First-principles data

| compound | symmetry | system | functional | remark | result |
|---|---|---|---|---|---|
| VCrB2 | Amm2 | under 5 GPa | DFT (PBEsol) | - | frequency of the lowest Γ-point optical mode (negative values denote imaginary frequencies) 282.8 cm^-1 |
| MgPbCdCuTe4 | P2/m | - | r2SCAN meta-GGA | - | frequency of the lowest Γ-point optical mode (negative values denote imaginary frequencies) -78.82 cm^-1 |
| ordered Ga0.2Al0.8As | Cm | - | DFT (PBEsol) | - | frequency of the lowest Γ-point optical mode (negative values denote imaginary frequencies) 72.60 cm^-1 |
| ordered Cd0.125Hg0.125Zn0.75S | P3m1 | - | Stillinger-Weber (force field) | - | frequency of the lowest Γ-point optical mode (negative values denote imaginary frequencies) 27.70 cm^-1 |
| ScGa4AlSb6 | P3m1 | - | PET-OMAD-S (machine-learned potential) | - | frequency of the lowest Γ-point optical mode (negative values denote imaginary frequencies) 12.80 cm^-1 |
| Cd2PbS2Te | Imm2 | - | HISS | - | frequency of the lowest Γ-point optical mode (negative values denote imaginary frequencies) 32.86 cm^-1 |
| ZnTa2N4 | Fd-3m | - | MACE-MPA-0 (machine-learned potential) | - | frequency of the lowest Γ-point optical mode (negative values denote imaginary frequencies) -64.30 cm^-1 |
| ordered W0.5Mo0.5S1.75Se0.25 | P3m1 | -0.75% biaxial strain parallel to (0001) | rVV10 | - | frequency of the lowest Γ-point optical mode (negative values denote imaginary frequencies) 16.86 cm^-1 |
| Ga4NP3 | R3m | - | r2SCAN meta-GGA | - | frequency of the lowest Γ-point optical mode (negative values denote imaginary frequencies) 68.36 cm^-1 |
| ordered In0.8Al0.2P0.2As0.8 | Imm2 | under 3 GPa | r2SCAN meta-GGA | - | frequency of the lowest Γ-point optical mode (negative values denote imaginary frequencies) 44.50 cm^-1 |
| AuZn3 | Pm-3m | at the lattice parameters of AuNi3 | r2SCAN meta-GGA | - | frequency of the lowest Γ-point optical mode (negative values denote imaginary frequencies) 132.8 cm^-1 |
| BaMgPH | P63mc | - | PBEsol+D3(BJ)+SOC | - | frequency of the lowest Γ-point optical mode (negative values denote imaginary frequencies) 70.33 cm^-1 |
| TiSn3C4 | P3m1 | - | PET-MAD-S 1.6 (machine-learned potential) | - | frequency of the lowest Γ-point optical mode (negative values denote imaginary frequencies) 73.88 cm^-1 |
| zinc-blende Si0.5Ge0.5 | F-43m | uniaxial strain ∥ [001]: +2.4% | HSE06 hybrid DFT | - | frequency of the lowest Γ-point optical mode (negative values denote imaginary frequencies) 416.4 cm^-1 |
| ZrTiAs | I4/mmm | - | HSE06 hybrid DFT | - | frequency of the lowest Γ-point optical mode (negative values denote imaginary frequencies) 118.7 cm^-1 |
| CrSbF6 | R-3 | - | HSE06 hybrid DFT | doubtful: it relaxed to a cell whose proportions differ from the given one's by over 8% | frequency of the lowest Γ-point optical mode (negative values denote imaginary frequencies) 58.62 cm^-1 |
| ZrAgGa2 | P4/mmm | - | DFT (PBEsol) | - | frequency of the lowest Γ-point optical mode (negative values denote imaginary frequencies) 94.99 cm^-1 |
| AuPbBi | F-43m | - | rev-vdW-DF2 | - | frequency of the lowest Γ-point optical mode (negative values denote imaginary frequencies) 68.14 cm^-1 |
| Ba2CuAu | P63/mmc | -0.75% uniaxial strain along [1-100] | r2SCAN meta-GGA | - | frequency of the lowest Γ-point optical mode (negative values denote imaginary frequencies) 10.43 cm^-1 |
| V2GaC | R3m | - | r2SCAN meta-GGA | - | frequency of the lowest Γ-point optical mode (negative values denote imaginary frequencies) 124.8 cm^-1 |
| W3V2C5 | P-6m2 | - | DFT (PBEsol) | - | frequency of the lowest Γ-point optical mode (negative values denote imaginary frequencies) 79.26 cm^-1; ab-plane electron-phonon resistivity at 300 K 30.83 μΩ-cm; phonon-induced electrical resistivity in the c direction at 300 K 155.0 μΩ-cm; electron-phonon coupling constant λ 0.551; mean free path l_e of conduction electrons at 300 K 3.414 nm |
| Cd4Zn3S6Se | R3m | +0.5% biaxial strain parallel to (0001) | DFT (PBEsol) | - | frequency of the lowest Γ-point optical mode (negative values denote imaginary frequencies) 24.63 cm^-1 |
| IrRh2Ga3 | P4/mmm | - | PET-OMat-S (machine-learned potential) | - | frequency of the lowest Γ-point optical mode (negative values denote imaginary frequencies) 64.81 cm^-1 |
| MgScPt | Cmcm | -1.5% biaxial strain parallel to (001) | HSE06 hybrid DFT | - | frequency of the lowest Γ-point optical mode (negative values denote imaginary frequencies) 71.58 cm^-1 |
| ordered Hf0.25Zr0.75Se0.25Te1.75 | Pm | - | rVV10 | - | frequency of the lowest Γ-point optical mode (negative values denote imaginary frequencies) 23.47 cm^-1 |
| indium monotelluride (InTe) | Fm-3m | -1.2% biaxial strain parallel to (111) | MACE-MPA-0 (machine-learned potential) | - | frequency of the lowest Γ-point optical mode (negative values denote imaginary frequencies) 69.84 cm^-1 |
| Ga4AlBN6 | R3 | uniaxial strain ∥ [0001]: -2% | r2SCAN meta-GGA | - | frequency of the lowest Γ-point optical mode (negative values denote imaginary frequencies) 166.9 cm^-1; mean clamped-ion dielectric constant 5.126; orientationally averaged refractive index in the long-wavelength limit 2.264; double refraction (n_e − n_o) 0.035 |
| Pd2CuSn | I4/mmm | -3% biaxial strain in the (010) plane | r2SCAN meta-GGA | - | frequency of the lowest Γ-point optical mode (negative values denote imaginary frequencies) 98.44 cm^-1 |
| As4O2S2TeSe | Cm | - | r²SCAN+D3(BJ) | - | frequency of the lowest Γ-point optical mode (negative values denote imaginary frequencies) -240.2 cm^-1 |
| Mg4SeTe3 | I-42m | -1.6% biaxial strain in the (001) plane | DFT (PBEsol) | - | frequency of the lowest Γ-point optical mode (negative values denote imaginary frequencies) 51.67 cm^-1; mean clamped-ion dielectric constant 5.446; orientationally averaged refractive index in the long-wavelength limit 2.334; double refraction (n_e − n_o) 0.014 |
| Ge2BiSbSe5 | Cm | - | SevenNet-0 (machine-learned potential) | - | frequency of the lowest Γ-point optical mode (negative values denote imaginary frequencies) -78.63 cm^-1 |
| yttrium disilicide (YSi2) | P6/mmm | - | DFT-LDA | - | frequency of the lowest Γ-point optical mode (negative values denote imaginary frequencies) 124.8 cm^-1 |